Calculated properties

wurtzite GaN, In-vacancy pair (In$_{Ga}$–Vac$_{N}$), total spin moment of 1 μB in the +2 charge state and 0 μB in the +1 charge state | DD-r2SCAN + one-dimensional multiphonon theory with HSE06 coupling (remark: such values missed their lab check badly, and real capture can be far faster) | direct multiphonon hole capture cross-section at 300 K, charge state +1 1.8e-19 cm²
GaInO$_{4}$Zn (space group P2/m), Zn antisite on the Ga site, cation-ordered structure, total magnetic moment 2 μB for q = +1 and 1 μB for q = 0, metastable configuration at q = +1 | HISS + one-dimensional multiphonon theory with HSE06 coupling (remark: from an extrapolated curve; near or past the s-wave limit, so it only shows fast capture; such values missed their lab check badly, and real capture can be far faster) | direct multiphonon hole capture cross-section at 300 K, charge state 0 1.5e-15 cm²
cubic In$_{2}$O$_{3}$, Sc on the In site, In site surrounded by 6 O atoms averaging 2.19 Å away, m$_{tot}$(q = +1) = 1 μB, m$_{tot}$(q = 0) = 0 μB | HSE06 + one-dimensional multiphonon theory (remark: other routes probably dominate; such values missed their lab check badly, and real capture can be far faster) | direct non-radiative multiphonon capture cross-section for electrons at 300 K, defect initially in charge state +1 1.3e-19 cm² | direct non-radiative multiphonon capture cross-section for electrons at 150 K, defect initially in charge state +1 1.1e-20 cm² | direct non-radiative multiphonon capture cross-section for electrons at 450 K, defect initially in charge state +1 7.3e-19 cm² | electron capture coefficient C$_{n}$ at 300 K by direct multiphonon capture, initial charge state +1 3.3e-12 cm³/s | activation energy of the electron capture cross-section near 300 K, charge state +1 0.11 eV
monoclinic HfO2 (space group P21/c), interstitial H next to interstitial N, net spin 1 μB at charge +1 and 0 μB at charge 0, in a metastable form at charge 0 | DD-r2SCAN + one-dimensional multiphonon theory with HSE06 coupling (remark: one charge is never the lowest (negative U); other routes probably dominate; such values missed their lab check badly, and real capture can be far faster) | direct non-radiative multiphonon capture cross-section for electrons at 300 K, defect initially in charge state +1 7.4e-24 cm²
4H-CSi (space group P6$_{3}$mc), Ir in an interstitial position, total spin moment of 1 μB in the 0 charge state and 0 μB in the -1 charge state | HISS + one-dimensional multiphonon theory with HSE06 coupling (remark: such values missed their lab check badly, and real capture can be far faster) | direct non-radiative multiphonon capture cross-section for electrons at 300 K, defect initially in charge state 0 1.3e-17 cm²
diamond cubic Si, Co in an interstitial position, total spin moment of 2 μB in the +1 charge state and 1 μB in the 0 charge state | HISS + one-dimensional multiphonon theory with HSE06 coupling (remark: the spin is unsure; a lower electronic state was found; one charge would lose its carrier to a band; other routes probably dominate; such values missed their lab check badly, and real capture can be far faster) | direct non-radiative multiphonon capture cross-section for electrons at 300 K, defect initially in charge state +1 4.8e-17 cm²
monoclinic Ga$_{2}$O$_{3}$, Li on the Ga site, on Ga bonded to 4 O at 1.84 Å on average, magnetization 1 μB per cell at charge -1 and 0 μB per cell at charge -2, not the lowest-energy form at charge -2 | r2SCAN + one-dimensional multiphonon theory with HSE06 coupling (remark: the host also self-traps holes; from an extrapolated curve; other routes probably dominate; such values missed their lab check badly, and real capture can be far faster) | direct multiphonon hole capture cross-section at 300 K, charge state -2 5.8e-15 cm²
β-Si3N4 (space group P63/m), Pt on Si's site, net spin 1 μB at charge -3 and 0 μB at charge -4 | HISS + one-dimensional multiphonon theory with HSE06 coupling (remark: an unsure charge correction; the repulsion is overstated; depends on where the coupling is taken; such values missed their lab check badly, and real capture can be far faster) | direct non-radiative multiphonon capture cross-section for electrons at 300 K, defect initially in charge state -3 4.2e-23 cm²
baddeleyite (O$_{2}$Zr), Si on the Zr site, overall spin moment 0 μB when the defect charge is 0, 1 μB when it is -1, metastable arrangement when it is 0 | r2SCAN + one-dimensional multiphonon theory with HSE06 coupling (remark: from an extrapolated curve; such values missed their lab check badly, and real capture can be far faster) | direct non-radiative multiphonon capture cross-section for electrons at 300 K, defect initially in charge state 0 3.3e-19 cm²
cubic AsGa, As vacancy defect, total spin moment of 0 μB in the +3 charge state and 1 μB in the +2 charge state | HISS + one-dimensional multiphonon theory with HSE06 coupling (remark: one charge is never the lowest (negative U); depends on where the coupling is taken; such values missed their lab check badly, and real capture can be far faster) | direct multiphonon hole capture cross-section at 300 K, charge state +2 3.8e-18 cm²